DFT results

DLPNO-CCSD(T)/CBS//B3LYP-D4 plus ωB97M-V/SMD solvation with no outer waters and a literature proton hydration energy predicts that the acid ionization [CrO$_{2}$(O$_{2}$)(H$_{2}$O)](aq) ⇌ H⁺(aq) + [CrO$_{2}$(O$_{2}$)(OH)]⁻(aq) (ligand, in any protonation state: peroxide) (remark: the same calculation in ωB97M-V/SMD missed its lab check; the method's mean absolute error on like measurements is 4.4 log units; a large T1 diagnostic) has a pKa at 25 °C of -0.3.

ωB97M-V/C-PCM//B3LYP-D4 with no outer waters and a literature proton hydration energy gives the loss of H⁺ and H$_{2}$O from [Ce(OH)$_{3}$(H$_{2}$O)$_{4}$]⁺ to give [Ce(OH)$_{4}$(H$_{2}$O)$_{2}$] in water (remark: the same calculation in ωB97M-V/SMD missed its lab check) a pKa at 25 °C of 3.5.

DLPNO-CCSD(T)/CBS//B3LYP-D4 plus ωB97M-V/SMD solvation with no outer waters and a literature proton hydration energy gives the aqueous equilibrium [Si(C2O4)(OH)3]⁻ + H2O ⇌ [Si(C2O4)(OH)4]²⁻ + H⁺ (ligand, in any protonation state: oxalate) (remark: the same calculation in ωB97M-V/SMD missed its lab check; the method's mean absolute error on like measurements is 4.4 log units) a pKa at 25 °C of 15.9.

ωB97M-V/C-PCM//B3LYP-D4 with no outer waters and a literature proton hydration energy predicts that the aqueous equilibrium [HfF(OH)3(H2O)2] ⇌ [HfF(OH)4(H2O)]⁻ + H⁺ (remark: the same calculation in ωB97M-V/SMD missed its lab check) has a pKa at 25 °C of 7.2.

r2SCAN-D4/SMD//B3LYP-D4 with 12 explicit outer waters predicts that the acid ionization [Ti(C$_{6}$H$_{5}$O$_{7}$)(OH)(H$_{2}$O)$_{2}$](aq) ⇌ H⁺(aq) + [Ti(C$_{6}$H$_{5}$O$_{7}$)(OH)$_{2}$(H$_{2}$O)]⁻(aq) (ligand, in any protonation state: citrate) (remark: the same calculation in ωB97M-V/SMD missed its lab check; the method's mean absolute error on like measurements is 2.6 log units) has a pKa at 25 °C of 3.3.

LC-ωPBE-D3(BJ)/SMD//B3LYP-D4 with no outer waters and a literature proton hydration energy gives the acid ionization of [Co(H$_{2}$O)$_{6}$]³⁺ in water to H⁺ and the conjugate base [Co(OH)(H$_{2}$O)$_{5}$]²⁺ (remark: the same calculation in ωB97M-V/SMD missed its lab check; the method's mean absolute error on like measurements is 4.1 log units) a pKa at 25 °C of -5.1.

PBE0-D3(BJ)/SMD//B3LYP-D4 with no outer waters and a literature proton hydration energy gives the aqueous equilibrium [NbO(O2)2(H2O)2]⁻ ⇌ [NbO(O2)2(OH)]²⁻ + H2O + H⁺ (ligand, in any protonation state: peroxide) (remark: the same calculation in ωB97M-V/SMD missed its lab check; the method's mean absolute error on like measurements is 4.1 log units) a pKa at 25 °C of 5.5.

r2SCAN-D4/SMD//B3LYP-D4 with 12 explicit outer waters gives the equilibrium [WO$_{3}$(H$_{3}$SiO$_{4}$)]⁻(aq) + H$_{2}$O ⇌ [WO$_{3}$(H$_{2}$SiO$_{4}$)(H$_{2}$O)]²⁻(aq) + H⁺(aq) (ligand, in any protonation state: silicate) (remark: the same calculation in ωB97M-V/SMD missed its lab check; the method's mean absolute error on like measurements is 2.6 log units) a pKa at 25 °C of 13.2.

PBE0-D3(BJ)/SMD//B3LYP-D4 with 12 explicit outer waters predicts that the aqueous equilibrium [Ca(H2O)8]²⁺ ⇌ [Ca(OH)(H2O)6]⁺ + H2O + H⁺ (remark: the same calculation in ωB97M-V/SMD missed its lab check; the method's mean absolute error on like measurements is 2.2 log units) has a pKa at 25 °C of 6.8.

r2SCAN-D4/SMD//B3LYP-D4 with 12 explicit outer waters gives the aqueous equilibrium [Cu(C3H2O4)(H2O)2]⁻ ⇌ [Cu(C3H2O4)(OH)]²⁻ + H2O + H⁺ (ligand, in any protonation state: malonate) (remark: the same calculation in ωB97M-V/SMD missed its lab check; the method's mean absolute error on like measurements is 2.6 log units) a pKa at 25 °C of 8.2.

ωB97M-V/C-PCM//B3LYP-D4 with no outer waters and a literature proton hydration energy predicts that the solution-phase equilibrium [Ce(SO$_{4}$)$_{2}$(H$_{2}$O)$_{6}$]⁻ ⇄ [Ce(SO$_{4}$)$_{2}$(OH)(H$_{2}$O)$_{5}$]²⁻ + H⁺ (solvent: water) (ligand, in any protonation state: sulfate) (remark: the same calculation in ωB97M-V/SMD missed its lab check) has a pKa at 25 °C of 12.4.

LC-ωPBE-D3(BJ)/SMD//B3LYP-D4 with no outer waters and a literature proton hydration energy gives the dissociation of C$_{6}$H$_{8}$O$_{7}$ into H⁺ and C$_{6}$H$_{7}$O$_{7}$⁻ in aqueous solution (ligand, in any protonation state: citrate) (remark: the same calculation in ωB97M-V/SMD missed its lab check; the method's mean absolute error on like measurements is 3.8 log units) a pKa at 25 °C of 5.6.

DLPNO-CCSD(T)/CBS//B3LYP-D4 plus ωB97M-V/SMD solvation with no outer waters and a literature proton hydration energy predicts that the equilibrium [Ge(C$_{2}$H$_{3}$O$_{2}$)(OH)$_{4}$]⁻(aq) + H$_{2}$O ⇌ [Ge(C$_{2}$H$_{3}$O$_{2}$)(OH)$_{5}$]²⁻(aq) + H⁺(aq) (ligand, in any protonation state: acetate) (remark: the same calculation in ωB97M-V/SMD missed its lab check; the method's mean absolute error on like measurements is 4.4 log units) has a pKa at 25 °C of 22.2.

r2SCAN-D4/SMD//B3LYP-D4 with 12 explicit outer waters predicts that the aqueous equilibrium HCl ⇌ Cl⁻ + H⁺ (remark: the method's mean absolute error on like measurements is 2.0 log units; a species often fell apart among outer waters) has a pKa at 25 °C of -7.1.

ωB97M-V/SMD//B3LYP-D4 with no outer waters and a literature proton hydration energy gives the solution-phase equilibrium [Hf(OH)$_{5}$(H$_{2}$O)]⁻ ⇄ [Hf(OH)$_{6}$]²⁻ + H⁺ (solvent: water) (remark: this method missed its lab check; the method's mean absolute error on like measurements is 4.1 log units) a pKa at 25 °C of 12.3 and a standard Gibbs energy of reaction at 25 °C of 70.3 kJ/mol.

PBE0-D3(BJ)/SMD//B3LYP-D4 with 12 explicit outer waters predicts that the reaction [MoO$_{2}$(C$_{2}$H$_{3}$O$_{2}$)(OH)(H$_{2}$O)$_{2}$](aq) ⇌ [MoO$_{3}$(C$_{2}$H$_{3}$O$_{2}$)(H$_{2}$O)]⁻(aq) + H$_{2}$O + H⁺(aq) (ligand, in any protonation state: acetate) (remark: the same calculation in ωB97M-V/SMD missed its lab check; the method's mean absolute error on like measurements is 2.2 log units) has a pKa at 25 °C of 2.9.

ωB97M-V/C-PCM//B3LYP-D4 with no outer waters and a literature proton hydration energy predicts that the dissociation of H$_{2}$S into H⁺ and HS⁻ in aqueous solution (ligand, in any protonation state: sulfide) (remark: the same calculation in ωB97M-V/SMD missed its lab check) has a pKa at 25 °C of 9.5.

PBE0-D3(BJ)/SMD//B3LYP-D4 with 12 explicit outer waters predicts that the dissociation step [AuCl$_{2}$(H$_{2}$O)$_{2}$]⁺ = [AuCl$_{2}$(OH)(H$_{2}$O)] + H⁺ (aqueous) (remark: the same calculation in ωB97M-V/SMD missed its lab check; the method's mean absolute error on like measurements is 2.2 log units) has a pKa at 25 °C of -1.5.

ωB97M-V/C-PCM//B3LYP-D4 with no outer waters and a literature proton hydration energy gives the dissociation of C$_{5}$H$_{2}$F$_{6}$O$_{2}$ into H⁺ and C$_{5}$HF$_{6}$O$_{2}$⁻ in aqueous solution (ligand, in any protonation state: hexafluoroacetylacetonate) (remark: the same calculation in ωB97M-V/SMD missed its lab check) a pKa at 25 °C of 0.1.

LC-ωPBE-D3(BJ)/SMD//B3LYP-D4 with no outer waters and a literature proton hydration energy gives the solution-phase equilibrium [Mn(NH$_{3}$)(H$_{2}$O)$_{6}$]²⁺ ⇌ [Mn(NH$_{3}$)(OH)(H$_{2}$O)$_{4}$]⁺ + H⁺ + H$_{2}$O (solvent: water) (remark: the same calculation in ωB97M-V/SMD missed its lab check; the method's mean absolute error on like measurements is 4.1 log units) a pKa at 25 °C of 7.0.

ωB97M-V/SMD//B3LYP-D4 with no outer waters and a literature proton hydration energy gives the reaction [Sb(OH)$_{3}$] + H$_{2}$O ⇌ [Sb(OH)$_{4}$]⁻ + H⁺ in aqueous solution (remark: this method missed its lab check; the method's mean absolute error on like measurements is 4.1 log units) a pKa at 25 °C of 15.2 and a standard Gibbs energy of reaction at 25 °C of 86.7 kJ/mol.

r2SCAN-D4/SMD//B3LYP-D4 with 12 explicit outer waters predicts that the solution-phase equilibrium [Co(C$_{2}$H$_{5}$O$_{7}$P$_{2}$)(H$_{2}$O)$_{4}$]⁻ ⇄ [Co(C$_{2}$H$_{4}$O$_{7}$P$_{2}$)(H$_{2}$O)$_{4}$]²⁻ + H⁺ (solvent: water) (ligand, in any protonation state: 1-hydroxyethane-1,1-diphosphonate) (remark: the same calculation in ωB97M-V/SMD missed its lab check; the method's mean absolute error on like measurements is 2.6 log units) has a pKa at 25 °C of 5.6.

r2SCAN-D4/SMD//B3LYP-D4 with no outer waters and a literature proton hydration energy predicts that the aqueous equilibrium [CeF3(H2O)3] ⇌ [CeF3(OH)]⁻ + 2 H2O + H⁺ (remark: the same calculation in ωB97M-V/SMD missed its lab check; the method's mean absolute error on like measurements is 4.0 log units; Ce's f orbital was held fixed, which can move it by several kJ/mol) has a pKa at 25 °C of 14.5.

r2SCAN-D4/SMD//B3LYP-D4 with no outer waters and a literature proton hydration energy predicts that the aqueous equilibrium [VO2(OH)2]⁻ ⇌ [VO3(OH)]²⁻ + H⁺ (remark: the same calculation in ωB97M-V/SMD missed its lab check; the method's mean absolute error on like measurements is 4.0 log units) has a pKa at 25 °C of 15.2.

PBE0-D3(BJ)/SMD//B3LYP-D4 with no outer waters and a literature proton hydration energy predicts that the aqueous-phase deprotonation [Hg(H$_{2}$O)$_{6}$]²⁺ → [Hg(OH)(H$_{2}$O)$_{2}$]⁺ + H⁺ + 3 H$_{2}$O (remark: the same calculation in ωB97M-V/SMD missed its lab check; the method's mean absolute error on like measurements is 4.1 log units) has a pKa at 25 °C of -1.2.

PBE0-D3(BJ)/SMD//B3LYP-D4 with 12 explicit outer waters gives the dissociation step [In(C$_{2}$O$_{4}$)(H$_{2}$O)$_{4}$]⁺ = [In(C$_{2}$O$_{4}$)(OH)(H$_{2}$O)$_{3}$] + H⁺ (aqueous) (ligand, in any protonation state: oxalate) (remark: the same calculation in ωB97M-V/SMD missed its lab check; the method's mean absolute error on like measurements is 2.2 log units; a structure keeps a stray imaginary mode) a pKa at 25 °C of 5.2.

ωB97M-V/C-PCM//B3LYP-D4 with no outer waters and a literature proton hydration energy predicts that the aqueous deprotonation reaction [Cu(H₂O)₄]⁺ → [Cu(OH)(H₂O)] + H⁺ + 2 H₂O (remark: the same calculation in ωB97M-V/SMD missed its lab check) has a pKa at 25 °C of 7.5.

ωB97M-V/C-PCM//B3LYP-D4 with no outer waters and a literature proton hydration energy predicts that the deprotonation of [MoF(H$_{2}$O)$_{5}$]²⁺ in water to give [MoF(OH)(H$_{2}$O)$_{4}$]⁺ and H⁺ (remark: the same calculation in ωB97M-V/SMD missed its lab check) has a pKa at 25 °C of -3.4.

DLPNO-CCSD(T)/CBS//B3LYP-D4 plus ωB97M-V/SMD solvation with no outer waters and a literature proton hydration energy predicts that the acid ionization [Zr(O$_{2}$)(OH)$_{2}$(H$_{2}$O)$_{2}$](aq) ⇌ H⁺(aq) + [Zr(O$_{2}$)(OH)$_{3}$(H$_{2}$O)]⁻(aq) (ligand, in any protonation state: peroxide) (remark: the same calculation in ωB97M-V/SMD missed its lab check; the method's mean absolute error on like measurements is 4.4 log units) has a pKa at 25 °C of 8.7.

DLPNO-CCSD(T)/CBS//B3LYP-D4 plus ωB97M-V/SMD solvation with no outer waters and a literature proton hydration energy gives the dissociation step [InF$_{2}$(H$_{2}$O)$_{4}$]⁺ = [InF$_{2}$(OH)(H$_{2}$O)$_{3}$] + H⁺ (aqueous) (remark: the same calculation in ωB97M-V/SMD missed its lab check; the method's mean absolute error on like measurements is 4.4 log units; a structure keeps a stray imaginary mode) a pKa at 25 °C of 4.5.

ωB97M-V/SMD//B3LYP-D4 with 12 explicit outer waters plus a DLPNO-CCSD(T) correction found without them gives the acid dissociation C$_{2}$H$_{3}$O$_{2}$S⁻ ⇌ C$_{2}$H$_{2}$O$_{2}$S²⁻ + H⁺ in aqueous solution (ligand, in any protonation state: thioglycolate) (remark: the method's mean absolute error on like measurements is 1.0 log units) a pKa at 25 °C of 8.4.

r2SCAN-D4/SMD//B3LYP-D4 with 12 explicit outer waters predicts that the acid ionization [TiO(C$_{3}$H$_{2}$O$_{4}$)(H$_{2}$O)$_{3}$](aq) ⇌ H⁺(aq) + [Ti(C$_{3}$H$_{2}$O$_{4}$)(OH)$_{3}$(H$_{2}$O)]⁻(aq) (ligand, in any protonation state: malonate) (remark: the same calculation in ωB97M-V/SMD missed its lab check; the method's mean absolute error on like measurements is 2.6 log units) has a pKa at 25 °C of 1.0.